Computed values

LaAlTe2 (space group Pm)
functional: r2SCAN+rVV10
rms displacement u_rms of La along [100] at T = 298 K: 0.082 Å
square root of the b-axis mean-square displacement of La at 298 K: 0.082 Å
root-mean-square displacement of lanthanum along the c axis at 298 K: 0.086 Å
rms displacement u_rms of Al along [100] at T = 298 K: 0.137 Å
square root of the b-axis mean-square displacement of Al at 298 K: 0.105 Å
root-mean-square displacement of aluminum along the c axis at 298 K: 0.102 Å

Na₂Mg₂FeH₈ (space group Pbam)
functional: r2SCAN
rms displacement u_rms of Fe along [100] at T = 298 K: 0.086 Å
square root of the b-axis mean-square displacement of Fe at 298 K: 0.082 Å
root-mean-square displacement of iron along the c axis at 298 K: 0.066 Å
rms displacement u_rms of H along [100] at T = 298 K: 0.167 Å
square root of the b-axis mean-square displacement of H at 298 K: 0.163 Å
root-mean-square displacement of hydrogen along the c axis at 298 K: 0.159 Å

C₂H₃O₇PU (space group P2₁/c)
functional: r2SCAN+rVV10
rms displacement u_rms of U along [100] at T = 298 K: 0.073 Å
square root of the b-axis mean-square displacement of U at 298 K: 0.077 Å
root-mean-square displacement of uranium along the c axis at 298 K: 0.118 Å
rms displacement u_rms of H along [100] at T = 298 K: 0.206 Å
square root of the b-axis mean-square displacement of H at 298 K: 0.186 Å
root-mean-square displacement of hydrogen along the c axis at 298 K: 0.176 Å

Mn₃Fe₂Si₃ (space group P6₃/mcm)
functional: r2SCAN
root-mean-square displacement of manganese along the c axis at 298 K: 0.078 Å
rms thermal displacement of Mn atoms normal to the c axis at 298 K: 0.070 Å
root-mean-square displacement of iron along the c axis at 298 K: 0.055 Å
rms thermal displacement of Fe atoms normal to the c axis at 298 K: 0.064 Å
root-mean-square displacement of silicon along the c axis at 298 K: 0.073 Å
rms thermal displacement of Si atoms normal to the c axis at 298 K: 0.064 Å

Mn2GeO4 (space group Pbam)
functional: r2SCAN+U
rms displacement u_rms of O along [100] at T = 298 K: 0.073 Å
square root of the b-axis mean-square displacement of O at 298 K: 0.075 Å
root-mean-square displacement of oxygen along the c axis at 298 K: 0.071 Å

SrVSi₂O₆ (space group C2/c)
functional: r2SCAN+U
rms displacement u_rms of Sr along [100] at T = 298 K: 0.100 Å
square root of the b-axis mean-square displacement of Sr at 298 K: 0.071 Å
root-mean-square displacement of strontium along the c axis at 298 K: 0.083 Å
rms displacement u_rms of V along [100] at T = 298 K: 0.065 Å
square root of the b-axis mean-square displacement of V at 298 K: 0.064 Å
root-mean-square displacement of vanadium along the c axis at 298 K: 0.067 Å

orthorhombic Mn₃V₂O₈
functional: r2SCAN+U
rms displacement u_rms of Mn along [100] at T = 298 K: 0.078 Å
square root of the b-axis mean-square displacement of Mn at 298 K: 0.092 Å
root-mean-square displacement of manganese along the c axis at 298 K: 0.083 Å
rms displacement u_rms of V along [100] at T = 298 K: 0.072 Å
square root of the b-axis mean-square displacement of V at 298 K: 0.065 Å
root-mean-square displacement of vanadium along the c axis at 298 K: 0.067 Å

perovskite-type CdGeO₃
functional: r2SCAN
rms displacement u_rms of O along [100] at T = 298 K: 0.076 Å
square root of the b-axis mean-square displacement of O at 298 K: 0.074 Å
root-mean-square displacement of oxygen along the c axis at 298 K: 0.071 Å

CoFeCrO4 (space group Imma)
functional: r2SCAN+U
rms displacement u_rms of Co along [100] at T = 298 K: 0.065 Å
square root of the b-axis mean-square displacement of Co at 298 K: 0.066 Å
root-mean-square displacement of cobalt along the c axis at 298 K: 0.067 Å
rms displacement u_rms of Fe along [100] at T = 298 K: 0.062 Å
square root of the b-axis mean-square displacement of Fe at 298 K: 0.063 Å
root-mean-square displacement of iron along the c axis at 298 K: 0.062 Å

K₂ZnTe₂ (space group Ibam)
functional: r2SCAN+rVV10
rms displacement u_rms of K along [100] at T = 298 K: 0.165 Å
square root of the b-axis mean-square displacement of K at 298 K: 0.163 Å
root-mean-square displacement of potassium along the c axis at 298 K: 0.166 Å
rms displacement u_rms of Zn along [100] at T = 298 K: 0.142 Å
square root of the b-axis mean-square displacement of Zn at 298 K: 0.145 Å
root-mean-square displacement of zinc along the c axis at 298 K: 0.130 Å

Sr6Te3Se2S (space group C2/m)
functional: r2SCAN+rVV10
rms displacement u_rms of Sr along [100] at T = 298 K: 0.102 Å
square root of the b-axis mean-square displacement of Sr at 298 K: 0.101 Å
root-mean-square displacement of strontium along the c axis at 298 K: 0.102 Å
rms displacement u_rms of Te along [100] at T = 298 K: 0.098 Å
square root of the b-axis mean-square displacement of Te at 298 K: 0.100 Å
root-mean-square displacement of tellurium along the c axis at 298 K: 0.098 Å

Ca₄NF₅ (space group Immm)
functional: r2SCAN
rms displacement u_rms of F along [100] at T = 298 K: 0.097 Å
square root of the b-axis mean-square displacement of F at 298 K: 0.111 Å
root-mean-square displacement of fluorine along the c axis at 298 K: 0.111 Å

Sr2MnAsO6 (space group I4/m)
functional: r2SCAN+U
root-mean-square displacement of strontium along the c axis at 298 K: 0.080 Å
rms thermal displacement of Sr atoms normal to the c axis at 298 K: 0.072 Å
root-mean-square displacement of manganese along the c axis at 298 K: 0.074 Å
rms thermal displacement of Mn atoms normal to the c axis at 298 K: 0.053 Å
root-mean-square displacement of arsenic along the c axis at 298 K: 0.052 Å
rms thermal displacement of As atoms normal to the c axis at 298 K: 0.054 Å

MnV₃S₈ (space group P6₃mc)
functional: r2SCAN
root-mean-square displacement of manganese along the c axis at 298 K: 0.083 Å
rms thermal displacement of Mn atoms normal to the c axis at 298 K: 0.085 Å
root-mean-square displacement of vanadium along the c axis at 298 K: 0.094 Å
rms thermal displacement of V atoms normal to the c axis at 298 K: 0.089 Å
root-mean-square displacement of sulfur along the c axis at 298 K: 0.092 Å
rms thermal displacement of S atoms normal to the c axis at 298 K: 0.087 Å

CaTi₄(AsO₄)₆ (space group R3̄)
functional: r2SCAN
root-mean-square displacement of calcium along the c axis at 298 K: 0.073 Å
rms thermal displacement of Ca atoms normal to the c axis at 298 K: 0.150 Å
root-mean-square displacement of titanium along the c axis at 298 K: 0.071 Å
rms thermal displacement of Ti atoms normal to the c axis at 298 K: 0.077 Å
root-mean-square displacement of arsenic along the c axis at 298 K: 0.080 Å
rms thermal displacement of As atoms normal to the c axis at 298 K: 0.073 Å

Fe3Co (space group P4/mmm)
functional: r2SCAN
root-mean-square displacement of iron along the c axis at 298 K: 0.060 Å
rms thermal displacement of Fe atoms normal to the c axis at 298 K: 0.060 Å
root-mean-square displacement of cobalt along the c axis at 298 K: 0.059 Å
rms thermal displacement of Co atoms normal to the c axis at 298 K: 0.059 Å

Lu₅Y₃O₁₂ (space group I2₁2₁2₁)
functional: r2SCAN
rms displacement u_rms of O along [100] at T = 298 K: 0.073 Å
square root of the b-axis mean-square displacement of O at 298 K: 0.073 Å
root-mean-square displacement of oxygen along the c axis at 298 K: 0.073 Å

Ba₄Te₃Se (space group Cmmm)
functional: r2SCAN+rVV10
rms displacement u_rms of Se along [100] at T = 298 K: 0.116 Å
square root of the b-axis mean-square displacement of Se at 298 K: 0.117 Å
root-mean-square displacement of selenium along the c axis at 298 K: 0.115 Å

K₃Rh(C₂O₄)₂Cl₂·4H₂O (space group C2/m)
functional: r2SCAN
rms displacement u_rms of K along [100] at T = 298 K: 0.178 Å
square root of the b-axis mean-square displacement of K at 298 K: 0.147 Å
root-mean-square displacement of potassium along the c axis at 298 K: 0.177 Å
rms displacement u_rms of Rh along [100] at T = 298 K: 0.123 Å
square root of the b-axis mean-square displacement of Rh at 298 K: 0.104 Å
root-mean-square displacement of rhodium along the c axis at 298 K: 0.118 Å

B₂SeS₂ (space group I4₁md)
functional: r2SCAN
root-mean-square displacement of boron along the c axis at 298 K: 0.076 Å
rms thermal displacement of B atoms normal to the c axis at 298 K: 0.075 Å
root-mean-square displacement of selenium along the c axis at 298 K: 0.074 Å
rms thermal displacement of Se atoms normal to the c axis at 298 K: 0.091 Å
root-mean-square displacement of sulfur along the c axis at 298 K: 0.070 Å
rms thermal displacement of S atoms normal to the c axis at 298 K: 0.069 Å

β-ZrNCl
functional: r2SCAN+rVV10
root-mean-square displacement of zirconium along the c axis at 298 K: 0.075 Å
rms thermal displacement of Zr atoms normal to the c axis at 298 K: 0.062 Å
root-mean-square displacement of nitrogen along the c axis at 298 K: 0.081 Å
rms thermal displacement of N atoms normal to the c axis at 298 K: 0.071 Å
root-mean-square displacement of chlorine along the c axis at 298 K: 0.087 Å
rms thermal displacement of Cl atoms normal to the c axis at 298 K: 0.095 Å

NiMn4O8 (space group C2/m)
functional: r2SCAN+U
rms displacement u_rms of Ni along [100] at T = 298 K: 0.066 Å
square root of the b-axis mean-square displacement of Ni at 298 K: 0.073 Å
root-mean-square displacement of nickel along the c axis at 298 K: 0.074 Å
rms displacement u_rms of Mn along [100] at T = 298 K: 0.086 Å
square root of the b-axis mean-square displacement of Mn at 298 K: 0.053 Å
root-mean-square displacement of manganese along the c axis at 298 K: 0.068 Å

CsB3O5 (space group P212121)
functional: r2SCAN
rms displacement u_rms of O along [100] at T = 298 K: 0.135 Å
square root of the b-axis mean-square displacement of O at 298 K: 0.088 Å
root-mean-square displacement of oxygen along the c axis at 298 K: 0.137 Å

YIrGe₂ (space group Immm)
functional: r2SCAN
rms displacement u_rms of Ge along [100] at T = 298 K: 0.090 Å
square root of the b-axis mean-square displacement of Ge at 298 K: 0.069 Å
root-mean-square displacement of germanium along the c axis at 298 K: 0.077 Å

LiUO2(BO3) (space group P21/c)
functional: r2SCAN
rms displacement u_rms of Li along [100] at T = 298 K: 0.118 Å
square root of the b-axis mean-square displacement of Li at 298 K: 0.122 Å
root-mean-square displacement of lithium along the c axis at 298 K: 0.125 Å
rms displacement u_rms of U along [100] at T = 298 K: 0.085 Å
square root of the b-axis mean-square displacement of U at 298 K: 0.072 Å
root-mean-square displacement of uranium along the c axis at 298 K: 0.064 Å

LaAg₃S₃ (space group R3̄)
functional: r2SCAN
root-mean-square displacement of silver along the c axis at 298 K: 0.152 Å
rms thermal displacement of Ag atoms normal to the c axis at 298 K: 0.156 Å
root-mean-square displacement of lanthanum along the c axis at 298 K: 0.096 Å
rms thermal displacement of La atoms normal to the c axis at 298 K: 0.094 Å
root-mean-square displacement of sulfur along the c axis at 298 K: 0.110 Å
rms thermal displacement of S atoms normal to the c axis at 298 K: 0.110 Å

KAg2PS4 (space group I-42m)
functional: r2SCAN
root-mean-square displacement of sulfur along the c axis at 298 K: 0.152 Å
rms thermal displacement of S atoms normal to the c axis at 298 K: 0.122 Å

C8H8N2Na2O14U (space group P-1)
functional: r2SCAN+U
rms displacement u_rms of N along [100] at T = 298 K: 0.118 Å
square root of the b-axis mean-square displacement of N at 298 K: 0.117 Å
root-mean-square displacement of nitrogen along the c axis at 298 K: 0.112 Å
rms displacement u_rms of H along [100] at T = 298 K: 0.226 Å
square root of the b-axis mean-square displacement of H at 298 K: 0.216 Å
root-mean-square displacement of hydrogen along the c axis at 298 K: 0.201 Å

double perovskite Sr₂CoTeO₆
functional: r2SCAN+U
rms displacement u_rms of Te along [100] at T = 298 K: 0.055 Å
square root of the b-axis mean-square displacement of Te at 298 K: 0.055 Å
root-mean-square displacement of tellurium along the c axis at 298 K: 0.056 Å
rms displacement u_rms of O along [100] at T = 298 K: 0.091 Å
square root of the b-axis mean-square displacement of O at 298 K: 0.097 Å
root-mean-square displacement of oxygen along the c axis at 298 K: 0.093 Å

BaAgBiS3 (space group P21/m)
functional: r2SCAN+rVV10
rms displacement u_rms of Bi along [100] at T = 298 K: 0.117 Å
square root of the b-axis mean-square displacement of Bi at 298 K: 0.109 Å
root-mean-square displacement of bismuth along the c axis at 298 K: 0.120 Å
rms displacement u_rms of S along [100] at T = 298 K: 0.114 Å
square root of the b-axis mean-square displacement of S at 298 K: 0.103 Å
root-mean-square displacement of sulfur along the c axis at 298 K: 0.107 Å

Ba₄YMn₃O₁₂ (space group R3̄m)
functional: r2SCAN+U
root-mean-square displacement of barium along the c axis at 298 K: 0.104 Å
rms thermal displacement of Ba atoms normal to the c axis at 298 K: 0.087 Å
root-mean-square displacement of yttrium along the c axis at 298 K: 0.065 Å
rms thermal displacement of Y atoms normal to the c axis at 298 K: 0.068 Å
root-mean-square displacement of manganese along the c axis at 298 K: 0.069 Å
rms thermal displacement of Mn atoms normal to the c axis at 298 K: 0.066 Å

Li₈TaNb₇O₂₄ (space group R3)
functional: r2SCAN
root-mean-square displacement of lithium along the c axis at 298 K: 0.133 Å
rms thermal displacement of Li atoms normal to the c axis at 298 K: 0.114 Å
root-mean-square displacement of tantalum along the c axis at 298 K: 0.056 Å
rms thermal displacement of Ta atoms normal to the c axis at 298 K: 0.061 Å
root-mean-square displacement of niobium along the c axis at 298 K: 0.058 Å
rms thermal displacement of Nb atoms normal to the c axis at 298 K: 0.063 Å